wurtzite GaN (P63mc), interstitial Au, charge 0, spin 1/2, about C1 symmetry, nucleus: Ga with 4 N at 1.93 to 1.95 Å, 4.92 Å from the atom with the most spin | DD-PBE0 on HSE06 geometries (remark: the isotropic part lacks core polarization) | gallium-69 contact hyperfine constant: 91.7 MHz | anisotropic part (A∥ − a_iso)/2 of the ⁶⁹Ga hyperfine interaction: 4.11 MHz